Simulation summary

monoclinic La₅Si₂O₁₂ (C2/m) was studied in SevenNet-0 (machine-learned potential), where its E_form equals -3.13 eV/atom.
Within LAK, tetragonal Ta₄CoSi (I422) (remark: doubtful: it includes the strain energy of another functional's geometry) is found to have an E_form of -0.38 eV/atom.